Calculated properties

SCAN+rVV10 predicts that PdPtF8 (Imm2, No. 44) (remark: doubtful) has a mh* (harmonic average over directions) of 3.123 m₀. SCAN+rVV10 gives a neutral Ti-on-Pd antisite in TiPdZnAl (F-43m) (32-atom cell) a mean density of states in a window of roughly ±0.4 eV centred on EF of 0.447 states/eV per atom. MACE-MPA-0 (machine-learned potential) gives Al2SnTe (I-42d) a modulus of rigidity (Hill average) of 17.03 GPa, a Young's modulus (Voigt–Reuss–Hill average) of 45.43 GPa, a stiffness matrix element C11 of 61.43 GPa, a stiffness matrix element C12 of 39.24 GPa, a stiffness matrix element C13 of 36.88 GPa and a stiffness matrix element C33 of 60.71 GPa. r2SCAN+rVV10 predicts that Rh7Pt5 (C2/m) has a mean density of states in a window of roughly ±0.4 eV centred on EF of 1.514 states/eV per atom. hybrid DFT (HSE06) gives a neutral P vacancy defect (VP) (site 4 of 6) in InAl2P3 (P3m1, No. 156) (calculated in a cell of 48 atoms) a calculated maximum bandgap in the neighbourhood of the Fermi energy of 0.330 eV and a calculated energy separation between the highest filled and lowest empty states of 0.000 eV. DFT (LDA) gives the (001) face of MoRu6Al5 (Immm, No. 71) (t_film = 12.7 Å) a calculated band gap of 0.0 eV. mBJ gives BPSe4 (I-4, No. 82) a calculated maximum bandgap in the neighbourhood of the Fermi energy of 1.762 eV and a calculated energy separation between the highest filled and lowest empty states of 1.762 eV. DFT (r2SCAN) predicts that the (001) face of Sc3Se2S (Immm, No. 71) (t_film = 5.7 Å) has a calculated band gap of 0.0 eV. MACE-MPA-0 (machine-learned potential) predicts that a Cr-for-Ta substitution (CrTa) in L12 TaCo3 (1-in-8 replacement) has a substitution energy E_sub of 1.4 eV. PET-OMat-S (machine-learned potential) predicts that Ta3NbSe3S3 (Pm, No. 6) has a transverse sound velocity vt of the polycrystalline aggregate of 2.261 km/s and a Debye temperature from elastic constants of 278.7 K. r2SCAN+D4 predicts that a neutral Ga-on-Au antisite (site 1 of 3) in Sr2Au4Ga3Al (P-4m2) (30-atom cell) has a mean density of states in a window of roughly ±0.4 eV centred on EF of 0.405 states/eV per atom. PET-OMAD-S+D3(BJ) (machine-learned potential) gives BeCd4Se2S3 (C2) a transverse sound velocity vt of the polycrystalline aggregate of 1.998 km/s and a Debye temperature from elastic constants of 236.5 K.